Computed values

Crystal  Symmetry  System  Method  Result
CoSi  P2_13  P randomly substituted for Si, 6.2 per 100 lattice sites, or 12% of the Si sites  GGA-PBEsol  d_min(P–P) 2.78 Å; shortest P–Si distance 2.69 Å; shortest P–Co distance 2.24 Å; d_min(Si–Si) 2.64 Å; shortest Si–Co distance 2.28 Å; d_min(Co–Co) 2.60 Å
CoSi2  Fm-3m  randomly placed P atoms on Si sites, 12.1 per 100 lattice sites, or 18% of the Si sites  GGA-PBEsol  d_min(P–P) 2.65 Å; shortest P–Co distance 2.19 Å; shortest P–Si distance 2.57 Å; d_min(Co–Co) 3.50 Å; shortest Co–Si distance 2.26 Å; d_min(Si–Si) 2.56 Å
WSi2  I4/mmm  P randomly substituted for Si, 3.2 per 100 lattice sites, or 5% of the Si sites  GGA-PBEsol  d_min(P–P) 2.70 Å; shortest P–W distance 2.53 Å; shortest P–Si distance 2.59 Å; d_min(W–W) 3.13 Å; shortest W–Si distance 2.56 Å; d_min(Si–Si) 2.56 Å
Al  Fm-3m  P randomly substituted for Al, 2.9 per 100 lattice sites  GGA-PBEsol  d_min(P–P) 3.17 Å; shortest P–Al distance 2.48 Å; d_min(Al–Al) 2.73 Å
Ta  Im-3m  P randomly substituted for Ta, 3.0 per 100 lattice sites  GGA-PBEsol  d_min(P–P) 3.43 Å; shortest P–Ta distance 2.48 Å; d_min(Ta–Ta) 2.68 Å
NiSi  Pnma  P randomly substituted for Si, 6.2 per 100 lattice sites, or 12% of the Si sites  GGA-PBEsol  d_min(P–P) 2.68 Å; shortest P–Si distance 2.62 Å; shortest P–Ni distance 2.19 Å; d_min(Si–Si) 2.59 Å; shortest Si–Ni distance 2.22 Å; d_min(Ni–Ni) 2.56 Å